DFT results

[DFT (r2SCAN)] CuOsO₄ (Cmmm, #65): maximum local moment m_max = 0.58 μ_B, magnetization = 0.00 T, ferromagnetic stabilization energy relative to the lowest competing magnetic order = -25 meV per magnetic atom